Computed values

Mo on the Ru site in Ba₂MgRuO₆ in Fm3̄m (1/4 substitution) was studied in PBEsol+DMFT (remark: not the ground state), where its largest paramagnetic-state d-shell local moment at long times equals 1.383 μB and its largest instantaneous d-shell magnetic moment equals 2.068 μB.
Within PBEsol+DMFT, a Ni₃Sb(111) slab in Pm3̄m (t_film = 4.2 Å) is found to have a largest paramagnetic-state d-shell local moment at long times of 0.189 μB and a largest instantaneous d-shell magnetic moment of 0.997 μB.
Within PBEsol+DMFT, Cr substituting for Al in delafossite CuAlO2 in R-3m (1 in 16) is found to have a largest paramagnetic-state d-shell local moment at long times of 2.934 μB and a largest instantaneous d-shell magnetic moment of 3.068 μB.
Within PBEsol+DMFT, Nb₂Pt₃ in Fmmm is found to have a largest paramagnetic-state d-shell local moment at long times of 0.121 μB, a largest instantaneous d-shell magnetic moment of 1.719 μB and a mass enhancement factor of 1.066.
The (101) surface of ScMn2Ga4 in I4/mmm (11.9 Å film) was studied in PBEsol+DMFT, where its largest paramagnetic-state d-shell local moment at long times equals 3.626 μB and its largest instantaneous d-shell magnetic moment equals 3.759 μB.
Within PBEsol+DMFT, a neutral Mn vacancy in MnRuFeAl in R3m (32-atom cell) is found to have a largest paramagnetic-state d-shell local moment at long times of 2.650 μB and a largest instantaneous d-shell magnetic moment of 3.025 μB.
RuOsTe₂Se₂ in C2 was studied in PBEsol+DMFT, where its largest paramagnetic-state d-shell local moment at long times equals 0.056 μB and its largest instantaneous d-shell magnetic moment equals 1.353 μB.
O on the C site (site 4 of 6) in Ti₂Ta₂AlC₃ in P3m1 (16.7% O doping) was studied in PBEsol+DMFT, where its largest paramagnetic-state d-shell local moment at long times equals 0.080 μB and its largest instantaneous d-shell magnetic moment equals 1.572 μB.
Within PBEsol+DMFT, Ga on the Co site in CoAlSi in F4̄3m (1/8 substitution) is found to have a largest paramagnetic-state d-shell local moment at long times of 0.095 μB and a largest instantaneous d-shell magnetic moment of 1.287 μB.
Within PBEsol+DMFT, FePdP in P4/nmm is found to have a largest paramagnetic-state d-shell local moment at long times of 0.463 μB and a largest instantaneous d-shell magnetic moment of 1.703 μB.
Within PBEsol+DMFT, vanadium monosulfide in Pnma is found to have a largest paramagnetic-state d-shell local moment at long times of 0.439 μB, a largest instantaneous d-shell magnetic moment of 1.900 μB and a mass enhancement factor of 1.530.
Within PBEsol+DMFT, O3-type sodium titanium disulfide is found to have a largest paramagnetic-state d-shell local moment at long times of 0.406 μB, a largest instantaneous d-shell magnetic moment of 1.540 μB and a mass enhancement factor of 1.449.
a LaRhNiGa₂(100) slab in P4/nmm (t_film = 8.5 Å) was studied in PBEsol+DMFT, where its largest paramagnetic-state d-shell local moment at long times equals 0.068 μB, its largest instantaneous d-shell magnetic moment equals 1.181 μB and its mass enhancement factor equals 1.114.
Within PBEsol+DMFT, silver bichromate in P1̄ is found to have a largest paramagnetic-state d-shell local moment at long times of 0.031 μB and a largest instantaneous d-shell magnetic moment of 1.706 μB.
Ti₁₅FeIn₈N₈ in P3m1 was studied in PBEsol+DMFT, where its largest paramagnetic-state d-shell local moment at long times equals 2.207 μB and its largest instantaneous d-shell magnetic moment equals 2.549 μB.
The (110) surface of Cr3Ru in P4/mmm (8.0 Å film) was studied in PBEsol+DMFT, where its largest paramagnetic-state d-shell local moment at long times equals 3.986 μB and its largest instantaneous d-shell magnetic moment equals 4.144 μB.
A (100) surface slab of MnGe₄Se₅ (≈9 Å thick, Ge → Pb substitution at the outermost Ge sites) was studied in PBEsol+DMFT, where its largest paramagnetic-state d-shell local moment at long times equals 4.769 μB and its largest instantaneous d-shell magnetic moment equals 4.794 μB.
In on the Rh site in La₂IrRhP₂O₂ in P4̄m2 (1/4 substitution) was studied in PBEsol+DMFT, where its largest paramagnetic-state d-shell local moment at long times equals 0.128 μB and its largest instantaneous d-shell magnetic moment equals 1.199 μB.
Within PBEsol+DMFT, Pd on the Cu site in chalcopyrite CuBSe₂ in I4̄2d (25% Pd doping) is found to have a largest paramagnetic-state d-shell local moment at long times of 0.088 μB and a largest instantaneous d-shell magnetic moment of 0.532 μB.
Co on the Ni site (next to 4 Fe, 4 Ni and 4 Pt) in Fe₃Pt₂Pd₂Ni₃ in P4mm (16.7% Co doping) was studied in PBEsol+DMFT, where its largest paramagnetic-state d-shell local moment at long times equals 2.726 μB and its largest instantaneous d-shell magnetic moment equals 2.889 μB.
As on the Si site in Fe₅Si in P4/mmm (1/4 substitution) was studied in PBEsol+DMFT, where its largest paramagnetic-state d-shell local moment at long times equals 2.093 μB and its largest instantaneous d-shell magnetic moment equals 2.479 μB.
Within PBEsol+DMFT, Ta₂Co₃Au₂ in R3̄m is found to have a largest paramagnetic-state d-shell local moment at long times of 0.505 μB and a largest instantaneous d-shell magnetic moment of 1.513 μB.
Within PBEsol+DMFT, a neutral missing Co atom (16-fold site) in NbCo₅ in F4̄3m (24 atoms per supercell) is found to have a largest paramagnetic-state d-shell local moment at long times of 1.309 μB and a largest instantaneous d-shell magnetic moment of 1.755 μB.
Within PBEsol+DMFT, Fe₂MnSnN in P4/mmm is found to have a largest paramagnetic-state d-shell local moment at long times of 1.820 μB and a largest instantaneous d-shell magnetic moment of 2.569 μB.